Compound & Space group & Method & Result \\
\hline
Sr2Pd6SiSb & C2/m & r2SCAN & 5p-projected electron count per Sb site in the occupied bands 3.8; E_F-referenced center of mass of the occupied Sb 5p partial DOS -3.32 eV \\
Hf2TaSe6 & C2/m & r2SCAN+rVV10 & nearest-neighbour Ta–Se distance 2.60 Å; nearest-neighbour Hf–Se distance 2.65 Å \\
Co5MnSe8 & F-43m & HSE06 & theoretical minimum vertical gap between the valence and conduction bands 1.74 eV \\
Hf4AuZnN2 & P-6m2 & r2SCAN & theoretical bandgap 0.00 eV \\
In2SnBi & Pmmn & r2SCAN+rVV10 & bulk modulus 52 GPa \\
Nb3In & P4/mmm & r2SCAN & wavelength at the reflectance minimum 420 nm; reflectance at the local minimum of the reflection spectrum 52 % \\
C28H34N8O8S2 & P-1 & r2SCAN+rVV10 & effective mass of electrons at an angle of 2° to the crystallographic a axis 7.6 m0 \\
RbBe2AlF8 & R-3m & r2SCAN & hole effective mass m_h* in the (001) plane 11 m0; m*_h,∥c 5.8 m0 \\
SrGeP2 & I-42d & r2SCAN & nearest-neighbour Ge–P distance 2.32 Å; nearest-neighbour Sr–P distance 3.07 Å \\
LiMnFeF6 & P321 & r2SCAN+U & modulus of rigidity (G) 39.3 GPa; elastic modulus 102 GPa; Poisson's ratio (μ) 0.30; ρ_calc 3.82 g/cm^3; bulk modulus B 83.3 GPa; A^U 0.40 \\
ZnSb2Te & R3m & r2SCAN+rVV10 shifted to the HSE06 gap & long-wavelength index of refraction 3.96; ε_inf 15.7; n(589 nm) 4.48; birefringence in the long-wavelength limit 0.174; birefringence at 589 nm 0.280; energy at which direct absorption first reaches 1 per micrometre 0.49 eV \\
TaV2Ga & P4/mmm & r2SCAN & modulus of rigidity (G) 88.1 GPa; elastic modulus 219 GPa; Poisson's ratio (μ) 0.24; ρ_calc 9.65 g/cm^3; bulk modulus B 143 GPa; A^U 0.89 \\
Zn2MnSiO4(OH)2 & P21/c & r2SCAN+U & C11 111 GPa; C12 61.3 GPa; C13 53.5 GPa; C22 177 GPa; C23 77.8 GPa; C33 134 GPa \\
NH4PO2F2 & Pnma & r2SCAN+SOC & valence-band spin splitting 0.00 meV; valence-band linear Rashba/Dresselhaus spin-splitting coefficient 0.00 eV Å; spin-orbit-induced spin splitting in the conduction band 0.00 meV; k-linear conduction-band spin-splitting coefficient 0.00 eV Å \\
Ba3TiAs4 & Pnma & HSE06 & theoretical minimum vertical gap between the valence and conduction bands 1.03 eV; theoretical fundamental gap including spin–orbit effects 1.01 eV \\
CrPd4Ag & Pmmm & r2SCAN & maximum sphere-projected spin moment 3.30 Bohr magnetons \\